compound & symmetry & system & functional & γ_surf [J/m2] \\
\hline
Ba-Ca-Mg compound Ba₆CaMg & I4/mmm & (100) slab, film 12.7 angstroms in thickness & MACE-MPA-0 (machine-learned potential) & 0.26 \\